Sr2Cu3InO7 in Pmmm by GGA-PBE => maximum distance from In to its first-shell neighbors 2.362 Å
LiInSe2 in Pna21 by GGA-PBEsol => maximum distance from In to its first-shell neighbors 2.598 Å
In$_3$Sc$_2$YN$_6$ in Cm, monoclinic, +1.2% biaxial strain parallel to (001) by GGA-PBE => maximum distance from In to its first-shell neighbors 2.433 Å, strain perpendicular to the (001) plane -1.104 %
InAuMg$_2$ in Pmm2, orthorhombic by GGA-PBE => maximum distance from In to its first-shell neighbors 3.461 Å
In$_2$NP in Pmc2$_1$, orthorhombic, under uniaxial strain of -1% in the [100] direction by GGA-PBEsol => maximum distance from In to its first-shell neighbors 2.212 Å, average lateral strain 0.289 %
ordered InTe$_{0.5}$Se$_{0.5}$ in Cm, monoclinic, -3.6% biaxial strain parallel to (001) by PBE+D3(BJ) => maximum distance from In to its first-shell neighbors 2.816 Å, strain perpendicular to the (001) plane 2.666 %
ordered In$_{0.5}$Ga$_{0.5}$As in Cm, monoclinic, -2% biaxial strain parallel to (001) by GGA-PBEsol => maximum distance from In to its first-shell neighbors 2.647 Å, strain perpendicular to the (001) plane 1.310 %
Ga$_2$In$_2$As$_3$Sb in Cm, monoclinic, -4.5% biaxial strain parallel to (001) by GGA-PBEsol => maximum distance from In to its first-shell neighbors 2.741 Å, strain perpendicular to the (001) plane 4.279 %
ordered In$_{0.5}$Ga$_{0.5}$ in Aem2, orthorhombic by r²SCAN => maximum distance from In to its first-shell neighbors 3.155 Å
AlIn$_6$As$_4$Sb$_3$ in Imm2, orthorhombic, +0.5% biaxial strain parallel to (001) by LDA => maximum distance from In to its first-shell neighbors 2.768 Å, strain perpendicular to the (001) plane -0.573 %
In8TeSSe6 in Cm, -0.8% biaxial strain in the (100) plane by r2SCAN+D3(BJ) => maximum distance from In to its first-shell neighbors 2.793 Å
InGaAl4N6 in Cm, +0.8% biaxial strain in the (100) plane by GGA-PBEsol => maximum distance from In to its first-shell neighbors 2.130 Å, strain perpendicular to the (100) plane -0.624 %
InAl$_5$N$_4$As$_2$ in Cm, monoclinic, under uniaxial strain of -2.4% in the [001] direction by GGA-PBEsol => maximum distance from In to its first-shell neighbors 2.175 Å, average lateral strain 0.949 %
Sc2InAlN4 in C2/m, +1.6% uniaxial strain along [100] by GGA-PBE => maximum distance from In to its first-shell neighbors 2.323 Å, average lateral strain -0.288 %
In2Ga2PSb3 in Amm2, +1.6% biaxial strain in the (001) plane by GGA-PBEsol => maximum distance from In to its first-shell neighbors 2.837 Å, strain perpendicular to the (001) plane -1.706 %
In2O3 in C2/m, +1% biaxial strain in the (100) plane by r²SCAN => maximum distance from In to its first-shell neighbors 2.336 Å, strain perpendicular to the (100) plane -0.903 %